[B2GP-PLYP-D3(BJ)//ωB97X-D3(BJ)] gas-phase dissociative ionization e⁻ + RhCp(C4H6) → Rh(C4H6)⁺ + Cp + 2 e⁻, ligand: butadiene (remark: not checked against measurements): 0 K thermochemical threshold energy = 10.84 eV
[transition-state theory on optB88-vdW//r²SCAN+rVV10] amorphous Si3N4 with 4.3 NH2 and 4.3 NH per nm², reaction [C5H7O2]* + HfCp(NMe2)3 → NMe2* + [C5H7O2]Hf(C5H5)(NMe2)2 (HfCp(NMe2)3 = (cyclopentadienyl)tris(dimethylamido)hafnium) at a full inhibitor layer of acetylacetone (enol) (bound by Hacac + NH2* → C5H7O2* + NH3; 3.4 per nm²), less one molecule per cell,, 1.16 nm² cell, gas at 10 Pa (remark: not checked against measurements; from a constrained structure, not a true saddle; its edge-sharing tetrahedra may be unusually reactive; one patch of a glass that a learned potential made; the final products' energy is unknown; the slab has a lower form; with estimated vibrations): log10 of net reaction events per site per second at 150 °C, disregarding competing reactions = -43.7, log10 of net reaction events per site per second at 250 °C, disregarding competing reactions = -36.2, log10 of net reaction events per site per second at 350 °C, disregarding competing reactions = -31.0